Within ωB97M-V/SMD//B3LYP-D4, OH⁻-mediated Mo–O bond scission in the MoO3 model cluster MoO2(OH)-OMoO2OH in water (explicit solvation by 6 extra waters, 1 molar etchant, hydrolytic mechanism) (remark: this method missed its lab check; includes the metal's uptake of water; the metal may hold too few waters; forms with a further bridge, which can be much lower, were left out) is found to have an electronic energy of the reactant complex relative to the isolated reactants of -189.8 kJ/mol, a classical barrier height for Mo–O bond rupture relative to separated reactants of -142.6 kJ/mol and a product complex (PC) electronic energy relative to infinitely separated reactants of -160.7 kJ/mol.

Ge–Ge bond scission in Ge(OH)3-GeH3 (Ge cluster model) by aqueous HF2⁻ in the presence of NH4⁺ (reactants plus 3 explicit H2O, preformed etchant complex conc. 1 M, associative mechanism) was studied in ωB97M-V/SMD//B3LYP-D4 (remark: this method missed its lab check), where its electronic energy of the reactant complex relative to the isolated reactants equals -45.1 kJ/mol, its electronic energy of the first transition state (Ge–F bond formation with hydrogen transfer) with respect to the isolated reactants equals -13.7 kJ/mol, its Eel(INT1, adduct) − Eel(separated reactants) equals -32.4 kJ/mol, its electronic energy of TS2 (Ge–Ge bond cleavage) relative to separated reactants equals 84.7 kJ/mol, its E_elec rel. to isolated reactants (2nd intermediate, bond broken, new group on centre) equals 78.8 kJ/mol and its electronic energy of the hydrogen-transfer transition state (TS3) referenced to the infinitely separated reactants equals 98.2 kJ/mol.

Si–O bond cleavage in Si(OH)3-OSi(OH)3 (a cluster model of SiO2) by H3PO4 in aqueous solution (explicit solvation by 4 further H2O, 1 mol dm⁻³ etchant, by an associative mechanism) was studied in ωB97M-V/SMD//B3LYP-D4 (remark: this method missed its lab check), where its electronic energy of the reactant complex relative to the isolated reactants equals -68.0 kJ/mol, its electronic energy of the first transition state (Si–O bond formation with hydrogen transfer) with respect to the isolated reactants equals -17.8 kJ/mol, its electronic energy of the adduct intermediate relative to the separated reactants equals -52.2 kJ/mol, its electronic energy of TS2 (Si–O bond cleavage and 4 H transfers) relative to separated reactants equals 5.2 kJ/mol and its product complex (PC) electronic energy relative to infinitely separated reactants equals -60.7 kJ/mol.

Within ωB97M-V/SMD//B3LYP-D4, the rupture of the Si–N linkage upon H2PO4⁻ attack on Si(NHSiH3)(NH2)2–NH2 (a molecular model of silicon nitride) in aqueous media (explicit solvation by 3 further H2O, 1 mol dm⁻³ etchant, by an associative mechanism) (remark: this method missed its lab check) is found to have an electronic energy of the reactant complex relative to the isolated reactants of -47.5 kJ/mol, a relative electronic energy of TS1 (Si–O bond forming, separated reactants = 0) of -40.9 kJ/mol, an electronic energy of the adduct intermediate relative to the separated reactants of -97.0 kJ/mol, a second-step (Si–N bond scission) transition-state electronic energy relative to the reactants at infinite separation of -79.2 kJ/mol and a product complex (PC) electronic energy relative to infinitely separated reactants of -115.1 kJ/mol.

Within ωB97M-V/SMD//B3LYP-D4, H3PO4-facilitated water attack on cluster-modeled SiGe (GeH(OH)2-SiH3) with Ge-Si bond rupture in an aqueous medium (reactants plus 3 explicit H2O, etchant conc. 1 M, direct non-adduct route) (remark: this method missed its lab check) is found to have an electronic energy of the reactant complex relative to the isolated reactants of -46.4 kJ/mol, an electronic energy of the first transition state relative to the separated reactants (Ge-O forms, Ge-Si breaks and H transfer) of 112.1 kJ/mol, a relative electronic energy of the bond-cleaved intermediate with a new group on the central atom (separated reactants as zero) of 106.6 kJ/mol, an electronic energy change from the isolated reactants to transition state 2 (2 transfers of hydrogen) of 116.9 kJ/mol and a product complex (PC) electronic energy relative to infinitely separated reactants of -59.4 kJ/mol.

aqueous hydrolytic cleavage of Si-N in SiF2-NH within the SiF2NH(SiH2NH)3 ring, a model for silicon nitride (associative route in pure H₂O, 3 explicit waters in addition to the reactants) was studied in ωB97M-V/SMD//B3LYP-D4 (remark: this method missed its lab check), where its electronic energy of the reactant complex relative to the isolated reactants equals -30.7 kJ/mol, its relative electronic energy of TS1 (Si–O bond forming, separated reactants = 0) equals -15.6 kJ/mol, its Eel(INT1, adduct) − Eel(separated reactants) equals -35.8 kJ/mol, its electronic energy ΔE of the second TS (transfer of H) measured from the separated reactants equals -12.0 kJ/mol, its Eel(INT2, adduct) − Eel(separated reactants) equals -49.5 kJ/mol and its electronic energy of the hydrogen-transfer transition state (TS3) referenced to the infinitely separated reactants equals -30.1 kJ/mol.

H3PO4-facilitated water attack on cluster-modeled SiO2 (SiF3-OSi(OSiH3)3) with Si-O bond rupture in an aqueous medium (explicit solvation by 3 further H2O, 1 mol dm⁻³ etchant, by an associative mechanism) was studied in ωB97M-V/SMD//B3LYP-D4 (remark: this method missed its lab check), where its electronic energy of the reactant complex relative to the isolated reactants equals -49.7 kJ/mol, its Eel(INT1, adduct) − Eel(separated reactants) equals -72.1 kJ/mol, its electronic energy ΔE of the second TS (transfer of H) measured from the separated reactants equals -61.7 kJ/mol, its Eel(INT2, adduct) − Eel(separated reactants) equals -80.0 kJ/mol, its ΔE_elec of the third TS (2 H transfers) relative to the isolated reactants equals -38.6 kJ/mol and its electronic energy of TS4 (Si–O bond cleavage) relative to the separated reactants equals -39.5 kJ/mol.

Within ωB97M-V/SMD//B3LYP-D4, the reaction Si(CH3)(NH2)2-NHSiH3 + HF + HCl (aq, Si-N cleavage, SiCN cluster model) (reactants plus 3 explicit H2O, preformed etchant complex conc. 1 M, associative mechanism) (remark: this method missed its lab check) is found to have an electronic energy of the reactant complex relative to the isolated reactants of -117.0 kJ/mol, a relative electronic energy of TS1 (Si–F bond forming, separated reactants = 0) of -107.2 kJ/mol, an Eel(INT1, adduct) − Eel(separated reactants) of -187.7 kJ/mol, an electronic energy change from the isolated reactants to transition state 2 (2 transfers of hydrogen) of -135.8 kJ/mol, an Eel(INT2, adduct) − Eel(separated reactants) of -136.0 kJ/mol and an electronic energy of the hydrogen-transfer transition state (TS3) referenced to the infinitely separated reactants of -133.6 kJ/mol.

the reaction of Si(NHSiH3)2(NH2)-NH2 (cluster model of silicon nitride) with HO2⁻ in water that cleaves the Si-N bond of the cluster while leaving the O-O bond of HO2⁻ intact (explicit solvation by 3 further H2O, 1 mol dm⁻³ etchant, by an associative mechanism) was studied in ωB97M-V/SMD//B3LYP-D4 (remark: this method missed its lab check), where its electronic energy of the reactant complex relative to the isolated reactants equals -42.3 kJ/mol, its relative electronic energy of TS1 (Si–O bond forming, separated reactants = 0) equals -26.9 kJ/mol, its Eel(INT1, adduct) − Eel(separated reactants) equals -46.0 kJ/mol, its electronic energy ΔE of the second TS (transfer of H) measured from the separated reactants equals -27.5 kJ/mol, its Eel(INT2, adduct) − Eel(separated reactants) equals -61.0 kJ/mol and its electronic energy of INT3 (adduct) relative to the separated reactants equals -63.0 kJ/mol.

Within ωB97M-V/SMD//B3LYP-D4, the wet-etch step in which aqueous F⁻ breaks the Ga-N bond of the GaN cluster model Ga(OH)F(H2O)-NHGa(OH)2(H2O) (explicit solvation by 3 further H2O, 1 mol dm⁻³ etchant, mechanism in which the metal first coordinates the new ligand) (remark: this method missed its lab check; includes the metal's uptake of water; the metal may hold too few waters; forms with a further bridge, which can be much lower, were left out) is found to have an electronic energy of the reactant complex relative to the isolated reactants of -86.6 kJ/mol, a relative electronic energy of TS1 (Ga–F bond forming, separated reactants = 0) of -75.7 kJ/mol, a relative electronic energy of the intermediate with the bond uncleaved and a new ligand other than water at the metal center (separated reactants = 0) of -102.2 kJ/mol, a second-step (Ga–N bond scission) transition-state electronic energy relative to the reactants at infinite separation of -44.4 kJ/mol and a product complex (PC) electronic energy relative to infinitely separated reactants of -112.2 kJ/mol.

Within ωB97M-V/SMD//B3LYP-D4, the aqueous cleavage of the Si-P bond of SiH2(OH)-PH2 (a cluster model of phosphorus-doped silicon) by HF with H3O⁺ (reactants plus 3 explicit H2O, preformed etchant complex conc. 1 M, associative mechanism) (remark: this method missed its lab check) is found to have an electronic energy of the reactant complex relative to the isolated reactants of -30.8 kJ/mol, an electronic energy of TS1 (Si–F bond formation and 2 H transfers) relative to the separated reactants of -8.0 kJ/mol, an Eel(INT1, adduct) − Eel(separated reactants) of -54.1 kJ/mol, an electronic energy ΔE of the second TS (transfer of H) measured from the separated reactants of -10.5 kJ/mol, an Eel(INT2, adduct) − Eel(separated reactants) of -48.5 kJ/mol and an electronic energy of INT3 (adduct) relative to the separated reactants of -70.4 kJ/mol.

Within ωB97M-V/SMD//B3LYP-D4, Si-H bond oxidation by Cl2 in water, with the Si(OSiH3)3-H cluster representing silicon's native oxide (3 additional explicit water molecules, 1 M etchant, single-step oxidation) (remark: this method missed its lab check) is found to have an electronic energy of the reactant complex relative to the isolated reactants of -30.6 kJ/mol, an electronic energy of the transition state relative to the separated reactants (Si-O forms, H-Cl forms, Si-H breaks, Cl-Cl breaks and H transfer) of -12.6 kJ/mol and a product complex (PC) electronic energy relative to infinitely separated reactants of -381.6 kJ/mol.

Within ωB97M-V/SMD//B3LYP-D4, the aqueous oxidation of the Ge-Si bond of GeH2F-SiH3 (a cluster model of SiGe) by peracetic acid (3 further explicit waters, etchant at 1 mol/L, multistep oxidation) (remark: this method missed its lab check) is found to have an electronic energy of the reactant complex relative to the isolated reactants of -33.6 kJ/mol, a relative electronic energy of TS1 (Si–O bond forming, separated reactants = 0) of 26.7 kJ/mol, an electronic energy of the intermediate before bond cleavage, relative to separated reactants of 17.8 kJ/mol, an electronic energy of the second transition state relative to the separated reactants (Ge-O forms, Ge-Si breaks, O-O breaks and H transfer) of 38.1 kJ/mol and a product complex (PC) electronic energy relative to infinitely separated reactants of -491.8 kJ/mol.

Within ωB97M-V/SMD//B3LYP-D4, Al–N bond cleavage in Al(NH2)2(NH3)-NHAl(NH2)2(NH3) (a cluster model of AlN) by HF in aqueous solution (explicit solvation by 3 further H2O, 1 mol dm⁻³ etchant, mechanism in which the metal first coordinates the new ligand) (remark: this method missed its lab check; includes the metal's uptake of water; the metal may hold too few waters; forms with a further bridge, which can be much lower, were left out) is found to have an electronic energy of the reactant complex relative to the isolated reactants of -364.8 kJ/mol, a relative electronic energy of TS1 (Al–F bond forming, separated reactants = 0) of -319.5 kJ/mol, a relative electronic energy of the intermediate with the bond uncleaved and a new ligand other than water at the metal center (separated reactants = 0) of -358.9 kJ/mol, a second-step (Al–N bond scission) transition-state electronic energy relative to the reactants at infinite separation of -314.0 kJ/mol and a product complex (PC) electronic energy relative to infinitely separated reactants of -370.6 kJ/mol.

Within ωB97M-V/SMD//B3LYP-D4, the aqueous cleavage of the Si-O bond of Si(OH)2-O in the ring Si(OH)2O(SiH2O)2 (a cluster model of strained SiO2) by F⁻ with NH4⁺ (reactants plus 3 explicit H2O, preformed etchant complex conc. 1 M, associative mechanism) (remark: this method missed its lab check) is found to have an electronic energy of the reactant complex relative to the isolated reactants of -56.1 kJ/mol, a relative electronic energy of TS1 (Si–F bond forming, separated reactants = 0) of -39.6 kJ/mol, an electronic energy of the adduct intermediate relative to the separated reactants of -52.0 kJ/mol, a second-step (Si–O bond scission) transition-state electronic energy relative to the reactants at infinite separation of -21.8 kJ/mol and a product complex (PC) electronic energy relative to infinitely separated reactants of -50.3 kJ/mol.

the aqueous oxidation of the Ge-H bond of GeH2(SiH3)-H (a cluster model of SiGe) by H2O2 with NH3 (3 further explicit waters, etchant at 1 mol/L, its parts already together, one-step oxidation) was studied in ωB97M-V/SMD//B3LYP-D4 (remark: this method missed its lab check), where its electronic energy of the reactant complex relative to the isolated reactants equals -22.5 kJ/mol and its product complex (PC) electronic energy relative to infinitely separated reactants equals -383.7 kJ/mol.

the aqueous cleavage of the Ge-Si bond of Ge(OH)3-SiH3 (a cluster model of SiGe) by water (helped by NH3) (3 further explicit waters, etchant at 1 mol/L, associative path) was studied in ωB97M-V/SMD//B3LYP-D4 (remark: this method missed its lab check), where its electronic energy of the reactant complex relative to the isolated reactants equals -48.6 kJ/mol, its electronic energy of the first transition state (Ge–O bond formation with hydrogen transfer) with respect to the isolated reactants equals -21.4 kJ/mol, its Eel(INT1, adduct) − Eel(separated reactants) equals -37.9 kJ/mol, its second-step (Ge–Si bond scission) transition-state electronic energy relative to the reactants at infinite separation equals 59.5 kJ/mol, its E_elec rel. to isolated reactants (2nd intermediate, bond broken, new group on centre) equals 48.0 kJ/mol and its electronic energy of the hydrogen-transfer transition state (TS3) referenced to the infinitely separated reactants equals 60.5 kJ/mol.

Within ωB97M-V/SMD//B3LYP-D4, the aqueous cleavage of the Ti-O bond of Ti(OH)F2-OTi(OH)3 (a cluster model of TiO2) by HF with H3O⁺ (3 further explicit waters, etchant at 1 mol/L, its parts already together, a path on which the metal first binds the new group) (remark: this method missed its lab check; includes the metal's uptake of water; the metal may hold too few waters; forms with a further bridge, which can be much lower, were left out) is found to have an electronic energy of the reactant complex relative to the isolated reactants of -144.4 kJ/mol, an electronic energy of the first transition state (Ti–F bond formation with hydrogen transfer) with respect to the isolated reactants of -106.2 kJ/mol, a ΔE_elec of Int1 (incoming non-aqua ligand coordinated to the metal, bond not yet cleaved) relative to infinitely separated reactants of -176.4 kJ/mol, an electronic energy change from the isolated reactants to transition state 2 (2 transfers of hydrogen) of -117.7 kJ/mol, an electronic energy, with respect to the isolated reactants, of the second intermediate with the bond unbroken and a new group other than H2O bound to the metal centre of -165.9 kJ/mol and a TS3 electronic energy (Ti-O bond breaks, vs. free reactants) of -114.2 kJ/mol.